Within r2SCAN+rVV10 with HSE06 band edges, a selenium self-interstitial in tetragonal ordered Mg0.5Zn0.5Se [#122] (remark: further charges may be stable) is found to have a transition level above valence band (0/-2) of 2.77 eV and a transition level below conduction band (0/-2) of 0.29 eV.
Copper on the terbium site in hexagonal CuTb3SiSe7 [#173] was studied in HSE06 (remark: further charges may be stable; 4f levels left out), where its transition level above valence band (0/-1) equals 0.34 eV.
Within r2SCAN+rVV10 with HSE06 band edges, an indium self-interstitial in chalcopyrite silver indium telluride is found to have a transition level above valence band (+3/+1) of 0.34 eV and a transition level below conduction band (+3/+1) of 0.65 eV.
Substitutional iron on the scandium site in orthorhombic calcium scandate (CaSc2O4) [#63] was studied in r2SCAN with HSE06 band edges, where its transition level above valence band (+2/+1) equals 0.96 eV.
Within r2SCAN with HSE06 band edges, V on Mg's site in MgScGaO4 [Imma] is found to have a transition level above valence band (+3/+2) of 0.96 eV, a transition level below conduction band (+3/+2) of 3.82 eV, a transition level above valence band (+2/+1) of 2.19 eV, a transition level below conduction band (+2/+1) of 2.58 eV, a transition level above valence band (+1/0) of 3.65 eV and a transition level below conduction band (+1/0) of 1.13 eV.
Sulfur on the nitrogen site in orthorhombic Y4N2S3 [#58] was studied in r2SCAN with HSE06 band edges (remark: further charges may be stable), where its transition level above valence band (+1/0) equals 2.08 eV and its transition level below conduction band (+1/0) equals 0.05 eV.
Substitutional chlorine on the sulfur site in bismuthinite (bismuth(III) sulfide) (site 4c at 0.21 0.25 0.31) was studied in r2SCAN+rVV10 with HSE06 band edges (remark: further charges may be stable), where its transition level above valence band (+1/-1) equals 1.90 eV and its transition level below conduction band (+1/-1) equals 0.08 eV.
Within r2SCAN with HSE06 band edges, a boron self-interstitial in cristobalite-type boron arsenate [#82] (remark: further charges may be stable) is found to have a transition level above valence band (+3/+1) of 1.84 eV, a transition level below conduction band (+3/+1) of 5.02 eV, a transition level above valence band (+1/0) of 4.59 eV, a transition level below conduction band (+1/0) of 2.27 eV, a transition level above valence band (0/-1) of 5.01 eV and a transition level below conduction band (0/-1) of 1.85 eV.
Within HSE06, interstitial H in MgGa2SnAs4 [I-42m] is found to have a transition level above valence band (+1/-1) of 0.97 eV and a transition level below conduction band (+1/-1) of 0.20 eV.
Substitutional iron on the strontium site in monoclinic SrSiN2 [#14] was studied in HSE06, where its transition level above valence band (+1/0) equals 0.01 eV, its transition level below conduction band (+1/0) equals 4.06 eV, its transition level above valence band (0/-1) equals 2.51 eV and its transition level below conduction band (0/-1) equals 1.57 eV.
An yttrium self-interstitial in orthorhombic yttrium tungstate was studied in r2SCAN with HSE06 band edges (remark: further charges may be stable), where its transition level above valence band (+2/0) equals 4.83 eV and its transition level below conduction band (+2/0) equals 1.33 eV.
P on In's site in In2AsP [I-42d] was studied in HSE06, where its transition level above valence band (+2/+1) equals 0.74 eV, its transition level below conduction band (+2/+1) equals 0.17 eV, its transition level above valence band (+1/0) equals 0.84 eV and its transition level below conduction band (+1/0) equals 0.06 eV.